Simulation summary

compound  case  functional  remark  ¹⁷O C_Q [MHz]  EFG tensor asymmetry
amorphous InGaZnO4 of low density (4.75 g/cm³)  O atom (bonded to 2 In and 1 Ga; 3.18 Å from the defect) at interstitial H (charge -1; as a hydroxyl; nearest metals Zn at 2.3 Å, In at 2.6 Å, In at 2.7 Å, In at 2.8 Å and Ga at 2.9 Å)  DFT-r2SCAN  such values missed their lab check; a learned potential made the glass; metals trap two of the electrons, and in HSE06 such forms are almost never as stable as charge +1; includes a lasting rearrangement of the glass  5.48  0.62